Hf on Mo's site near the interface of amorphous HfO2 on monolayer MoS2 (3.0 Å into the monolayer MoS2 from interface 2, at a site bonded to 6 S) was studied in HSE06+D3(BJ) (remark: one site in one model), where its vertical trap level above EV of monolayer MoS2 for charge -1 to -2 equals 1.38 eV, its reorganization energy in the final charge state, q = -1 → -2 equals 0.21 eV, its vertical trap level above EV of monolayer MoS2 for charge -2 to -1 equals 1.00 eV, its reorganization energy in the final charge state, q = -2 → -1 equals 0.16 eV and its configuration-coordinate difference ΔQ between the -1 and -2 charge states equals 1.3 amu^½ Å.
Within HSE06+D3(BJ), the O interstitial near the amorphous SiO2/monolayer MoS2 interface (0.2 Å into the monolayer MoS2 from interface 1, bonded to 1 S at charge 0, bonded to 1 S at charge -2) (remark: one site in one model; one charge is only metastable; a charge may be bound only by the small cell; this method missed its lab check) is found to have a vertical trap level above EV of monolayer MoS2 for charge -1 to 0 of 1.80 eV, a reorganization energy in the final charge state, q = -1 → 0 of 0.41 eV and a configuration-coordinate difference ΔQ between the 0 and -1 charge states of 3.6 amu^½ Å.